Sn2GeSi [Pmm2] was studied in PBEsol (remark: doubtful: it includes the strain energy of another functional's geometry), where its ΔEf equals 0.12 eV/atom. TaTiW5Mo [R3m] was studied in LAK (remark: doubtful: it includes the strain energy of another functional's geometry), where its ΔEf equals -0.02 eV/atom.